Formula	Space group	Case	Method	Remark	Result
Ru	P63/mmc	open step along [1-100] on the (0001) surface, unreconstructed, one layer high, from the vicinal (1 1 -2 14) surface with terraces 9.4 Å wide, mean of two alternating steps	DFT-PBEsol	-	decrease in step formation energy per step period upon structural relaxation 209 meV; total coordination deficit per step period relative to the terraces (r_cut = 3.15 Å) 4; period along the step edge 4.65 Å; step height h 2.12 Å
amorphous indium gallium zinc oxide with an atomic ratio of In:Ga:Zn = 2:1:1	-	H atom (neighbours In at 1.80 Å (which has 4 O); nearest O at 2.52 and 2.69 Å) at an O vacancy holding one H (charge +1; as H on metal; the missing O was bonded to 3 In and 1 Zn; nearest metals In at 1.9 Å, In at 2.5 Å, Zn at 2.6 Å, In at 2.7 Å and In at 3.3 Å)	LAK on r2SCAN geometries	such values missed their lab check, which had only other elements; a learned potential made the glass; includes a lasting rearrangement of the glass	C_Q (e²qQ/h) of ²H 0.045 MHz; asymmetry parameter η of the electric field gradient tensor 0.42
stack of SiO2 on Si0.75Ge0.25(110) strained to Si	-	interface 1	HISS	one small model of the interface; the same calculation in HSE06 missed its lab check	height of the Si0.75Ge0.25 valence band maximum above that of amorphous SiO2 4.31 eV; conduction band step going from Si0.75Ge0.25 up to amorphous SiO2 3.07 eV
clean (110) surface of RuAl	-	W atom (in Cl3W; bonded to 3 Cl, and to 2 Ru and 2 Al of the surface) of reacted WCl5 (split into Cl3W (on Al and Ru) and 2 × Cl (on Al and Ru)), coverage 1.00 per nm²	r2SCAN+rVV10	other products may be lower	minimum W–Cl bond length 2.27 Å; W-Cl bond length (max) 2.41 Å; shortest W–Ru bond length to the surface 2.35 Å; length of the longest bond from tungsten to surface ruthenium 2.47 Å; shortest W–Al bond length to the surface 3.02 Å; length of the longest bond from tungsten to surface aluminum 3.06 Å
IrF5 on the Si-terminated IrSi(011) surface (axes b < a < c)	-	-	RPBE//rev-vdW-DF2	the same calculation in rev-vdW-DF2 missed its lab check on binding energies; some starts fell apart, so it may be short-lived	adsorption Gibbs free energy ΔG_ads(T, p) at T = 200 °C and p = 10 Pa, harmonic approximation -2.95 eV; adsorption Gibbs free energy ΔG_ads(T, p) at T = 300 °C and p = 10 Pa, harmonic approximation -2.65 eV; adsorption Gibbs free energy ΔG_ads(T, p) at T = 400 °C and p = 10 Pa, harmonic approximation -2.36 eV
CO2/Ir(211)	-	-	r2SCAN+rVV10//rev-vdW-DF2	the same calculation in rev-vdW-DF2 missed its lab check	adsorption energy E_ads (negative = bound) -0.79 eV; formation energy E_f with respect to gaseous H2O, CH4 and H2 1.53 eV
Si(GeH3)2F-GeH3 + CH3C(O)OOH reaction in water (Si-Ge bond oxidation, cluster model of SiGe)	-	3 further explicit waters, etchant at 1 mol/L, multistep oxidation	LC-ωPBE-D3(BJ)/SMD//B3LYP-D4	this method missed its lab check; in ωB97M-V/SMD it lies below a neighboring minimum, so is no barrier from that side	activation free energy ΔG‡ from the isolated reactants to TS1 at 25 °C (H transfer with formation of the Si-O bond) 45.8 kJ mol⁻¹
bare InAs(110)	-	reaction Hf(NMe2)4 → Hf(NMe2)3* + NMe2* (dissociative adsorption), 1.57 nm² cell	RPBE//r2SCAN+rVV10	not checked against measurements	E_ads of the unreacted molecule (negative = bound) 0.74 eV; energy change from the separated reactants to the product, at the best site located 1.10 eV
OH⁻-mediated W–O bond scission in the WO3 model cluster WO2(OH)-OWO2OH in water	-	2 further explicit waters, etchant at 1 mol/L, hydrolysis	PBE0-D3(BJ)/SMD//B3LYP-D4	this method missed its lab check; includes the metal's uptake of water; the metal may hold too few waters; forms with a further bridge, which can be much lower, were left out	G_rel of the reactant complex (RC) at 25 °C, with the infinitely separated reactants set to zero -117.0 kJ mol⁻¹; ΔG‡ (W–O cleavage, 25 °C, vs. separated reactants) -93.7 kJ mol⁻¹; Gibbs free energy of the product complex relative to the separated reactants at 25 °C -107.2 kJ mol⁻¹
Σ9 (114)[1-10] symmetrical tilt grain boundary of face-centred cubic Au	-	-	DFT-PBEsol	not checked against measurements; a lower structure may exist; the work of separation may be too high; may not be converged; may depend on the cell's size	work of separation (W_sep) 2.08 J/m2
β-gallium oxide	C2/m, monoclinic	Zn on the Ga site (Zn_Ga), in its lowest form at each charge	DFT-HSE06	the supercell may bias an open shell's anisotropy; a charge isn't stable at this strain; not checked against measurements	formation energy at +2% (001) biaxial strain relative to the unstrained crystal, q = 0 -115 meV
clean (100) surface of tungsten	-	one impact of a neutral 8 eV He atom, incident along the normal, on a line that passes 1.16 Å from W at the top and 1.63 Å from W at the top, slab at 0 K, at the moment of the greatest force on the projectile	PBEsol on r2SCAN geometries	not checked against measurements; one trajectory, not a mean	PE vs. resting slab + distant projectile 6.52 eV
a-InGaZnO4	-	Zn atom (bonded to 4 O; 3.32 Å from the defect) at an O vacancy holding two H (charge +2; as one H on metal and a hydroxyl; the missing O was bonded to 2 In and 1 Zn; nearest metals In at 2.0 Å, In at 2.3 Å, Zn at 2.7 Å, Ga at 3.4 Å and Ga at 3.6 Å)	HSE06 on r2SCAN geometries	such values missed their lab check; a learned potential made the glass; the structure isn't a minimum in HSE06	⁶⁷Zn NQCC (C_Q) -26.9 MHz
HfO2 in space group Pca2₁ (No. 29)	-	(001) film at +3% biaxial strain, single domain, axis 1 the long one and 3 along the polarization as counted from fluorite	DFT-r2SCAN	not checked against measurements	effective piezoelectric coefficient d33,f of a clamped film along the film normal -7.92 pm/V
SiClI(ads) → SiCl(ads) + I(ads) on Si-terminated RhSi(011) (MnP type, axes b < a < c)	-	-	harmonic transition-state theory on rev-vdW-DF2	this method missed its lab check on barriers	decadic logarithm of the forward rate coefficient in s⁻¹ at 200 °C 9.1; decadic logarithm of the forward rate coefficient in s⁻¹ at 300 °C 9.7; decadic logarithm of the forward rate coefficient in s⁻¹ at 400 °C 10.2; base-10 logarithm of the per-site reverse rate constant in s⁻¹ at 300 °C and unit coverages 9.5
MoOCl4(ads) on dehydrated amorphous SiO2, 1.4 free OH per 100 Å², strained Si exposed	-	coverage 0.69 per nm², reacted: its Mo on 1 O, its O on 1 Si, inserted into a surface bond, and in the surface 1 Si-O bond opened	HSE06-D3//r2SCAN+rVV10	the same calculation in r2SCAN+rVV10 missed its lab check; one small patch, and a learned potential made the glass; the surface is metastable, as it has a lower form; other products may be lower	reactive adsorption energy from the gas (negative if exothermic) -1.53 eV
WSi2	I4/mmm	antisite disorder, long-range order parameter 0.90, where 1 is ordered and 0 random	DFT-PBEsol	-	typical nearest-neighbour W–W separation 3.16 Å; typical distance d(W–Si) to the closest Si atom 2.58 Å; typical nearest-neighbour Si–Si separation 2.59 Å
gaseous ZnMe(NiPr2)	-	name: (diisopropylamido)(methyl)zinc	r2SCAN-D4//ωB97X-D3(BJ)	not checked against measurements	IP_vert 7.06 eV; IE_ad 6.84 eV
the gas-phase reaction Mo(MeCp)(CO)2(NO) + C6H5OH → Mo(OC6H5)(CO)2(NO) + MeCpH	-	second reactant: a molecular model of a phenolic hydroxyl; surface modeled: an oxidised carbon mask, or a resist; MeCpH: 1-methylcyclopentadiene	transition-state theory with Eckart tunneling on PBE0-D3(BJ)//ωB97X-D3(BJ)	not checked against measurements	log10(k∞/cm³ molecule⁻¹ s⁻¹) at 100 °C -30.5; log10(k∞/cm³ molecule⁻¹ s⁻¹) at 200 °C -27.4; log10(k∞/cm³ molecule⁻¹ s⁻¹) at 300 °C -25.4; log10(k∞/cm³ molecule⁻¹ s⁻¹) at 400 °C -24.0
Si0.75Ge0.25(001)-(2×1) with H background coverage around the reaction site, fully strained to Si (−1.0%)	-	reaction Ge2H6(g) → GeH3* + GeH3* (dissociative adsorption) at the two atoms of one dimer (bare Ge and bare Ge), 2.36 nm² cell	transition-state theory on RPBE//r2SCAN+rVV10	r2SCAN+rVV10 missed its lab check on barriers; one random arrangement of the alloy	log₁₀ of the rate of crossing the barrier from the gas, per free site, in s⁻¹, at p = 1 Torr and T = 400 °C -5.9; log₁₀ of the rate of crossing the barrier from the gas, per free site, in s⁻¹, at p = 1 Torr and T = 600 °C -4.1; log₁₀ of the rate of crossing the barrier from the gas, per free site, in s⁻¹, at p = 1 Torr and T = 800 °C -2.9; log₁₀ of the rate of crossing the barrier from the gas, per free site, in s⁻¹, at p = 1 Torr and T = 1000 °C -2.1
HexSH adsorbed on Si0.5Ge0.5(100)-(2×1), with one H on each dimer atom	-	coverage 0.82 per nm², intact	RPBE-D3//r2SCAN+rVV10	not checked against measurements; one random arrangement of the alloy	adsorption energy (negative if bound) -0.49 eV
zinc-blende InP	F-43m	Au on In's site, net spin 1 μB at charge -1 and 0 μB at charge -2	HSE06 + one-dimensional multiphonon theory	from an extrapolated curve; other routes probably dominate; such values missed their lab check badly, and real capture can be far faster	direct MPE hole capture cross section at 300 K (initial charge -2) 4.1e-23 cm²; direct MPE hole capture cross section at 450 K (initial charge -2) 4.2e-21 cm²; nonradiative hole capture coefficient at 300 K, direct multiphonon emission, for a centre initially in charge state -2 5.8e-16 cm³/s; activation energy of the hole capture cross section near 300 K for charge state -2 0.29 eV
the gas-phase dissociative ionization e⁻ + WF3Cl → WF3 + Cl⁺ + 2 e⁻	-	-	CCSD(T)//ωB97X-D3(BJ)	not checked against measurements; a ground state's spin is unsure	thermodynamic threshold (T = 0 K) 16.72 eV
gas-phase reaction Nb(OEt)5 → Nb(OEt)4 + OEt	-	-	a collision-limit estimate on PBE0-D3(BJ)	not checked against measurements	log10 of the upper-bound first-order rate constant (s⁻¹) in the high-pressure limit at 200 °C -18.2; log10 of the upper-bound first-order rate constant (s⁻¹) in the high-pressure limit at 300 °C -11.4; log10 of the upper-bound first-order rate constant (s⁻¹) in the high-pressure limit at 400 °C -6.6
reaction of aqueous Sb(OH)3 with C2H4O2 to form Sb(C2H3O2)(OH)2(H2O)	-	ligand, in any protonation state: acetate	PBE0-D3(BJ)/SMD//B3LYP-D4 with 12 explicit outer waters	not checked against measurements, and ωB97M-V/SMD's mean absolute error on binding constants is 1.8 log units	log K at 25 °C -0.6
bare TiN(100)	-	reaction [C5H7O2]* + MoCl5 → Cl* + [C5H7O2]MoCl4* at a full inhibitor layer of acetylacetone (enol) (bound by Hacac → C5H7O2* + ½ H2; 3.4 per nm²), 1.78 nm² cell	rev-vdW-DF2//r2SCAN+rVV10	not checked against measurements; other bonds change too	ΔE, separated reactants → adsorbed products -0.98 eV
SiGe (F-43m) at a substitutional In doping level of 7.3×10²⁰ cm⁻³ (Si-site dopant fraction x = 3.12%)	-	ordered alloy, periodic array of neutral dopants, at the undoped r2SCAN lattice, no spin-orbit coupling	LAK on r2SCAN geometries	not checked against measurements	host-core-aligned shift of the valence band maximum (VBM) with doping 0.190 eV; fraction of spectral weight preserved at the valence band edge 86 %; fraction of the valence band edge state on indium 6.4 %; change in CBM energy due to doping, with the host atom cores as reference 0.051 eV; fraction of spectral weight preserved at the conduction band edge 98 %; In share of the CB edge 0.9 %
AlHI2(a) → AlI2(a) + H(a) on the Mo(110) facet	-	-	optB88-vdW//rev-vdW-DF2	the same calculation in rev-vdW-DF2 missed its lab check; a bond is so stretched that an adsorbate may be little more than its pieces; no saddle, as the path falls straight to the products; a reactant or product has no intact minimum; further bonds break past the saddle	barrier along the proposed path, relative to the adsorbed reactant 0.14 eV
amorphous In-Zn-O with In:Zn = 1:3	-	O atom (bonded to 1 In and 3 Zn; 3.13 Å from the defect) at an O vacancy holding one H (charge +1; as H on metal; the missing O was bonded to 1 In and 3 Zn; nearest metals Zn at 1.9 Å, Zn at 2.0 Å, In at 2.3 Å, Zn at 2.4 Å and Zn at 3.1 Å)	LAK on r2SCAN geometries	such values missed their lab check; a learned potential made the glass	C_Q (e²qQ/h) of ¹⁷O -1.30 MHz
Y in place of Zr paired with a vacancy of O at the 180° domain wall on (100) in polar orthorhombic (Pca21) ZrO2	-	with the tetragonal pattern reversed and the polar layers in register, charge +1, defect at (0, 0, 0) and (-0.25, -0.25, 0.25) of the non-polar parent's cell, 3-fold O site, one defect per 51 Å² of wall	r2SCAN on r2SCAN+rVV10 geometries	not checked against measurements; the wall slides freely from some places; the wall is held partway through a step, so it depends on the defects' spacing; uncorrected for its images' field, which can attract the wall	trapping energy of the defect at the domain wall, positive if attractive 1.083 eV
aluminum adatom on the aluminum-terminated (101) face of Al4Ca (I4/mmm)	-	ideal cut, lowest-energy termination	DFT-PBEsol	the same calculation in r2SCAN missed its lab check on pure metals' adatoms; this ideal face wouldn't be stable in equilibrium	migration barrier along [010] 0.41 eV; diffusion barrier along [010] measured from the lowest-energy metastable state on the pathway 0.41 eV; migration barrier across [010] 0.88 eV
monoclinic (P21/c) Hf0.5Zr0.5O2 where Y and Sc occupy 3.12% and 3.12% of the cation sites and compensating vacancies occupy 1.56% of the O sites	-	stress-free, one quasi-random Hf15Zr15YScO63 cell	DFT-r2SCAN	not checked against measurements	energy relative to the polar orthorhombic Pca2_1 phase -49.5 meV per formula unit